{"formula": "CaH2(100)/SrNiF6(10-10) heterostructure", "xc": "r2SCAN+rVV10 with HSE06 band edges", "Ev(CaH2) - Ev(SrNiF6) [eV]": 3.10, "Ec(CaH2) - Ec(SrNiF6) [eV]": 3.39}